First-principles data

compound, symmetry, case, method, result
Mn₃Co₄Ga (100), #139, slab: large, r2SCAN meta-GGA, H₂O adsorption energy (r2SCAN) -0.43 eV; NH₃ adsorption energy (r2SCAN) -0.80 eV; r2SCAN adsorption energy difference (H₂O minus NH₃) 0.371 eV
orthorhombic perovskite CaVO₃ (021), -, -, GGA-PBEsol, surface formation energy 1.28 J m-2
Y₃Zn₁₁, #71, -, r2SCAN meta-GGA, ΔHf -0.38 eV per atom
MgHg₂Cd₂Te₅, #119, -, r²SCAN+rVV10, density 6.22 g/cc; E_compound − E_competing phases 4 meV/atom; cohesion energy 2.32 eV per atom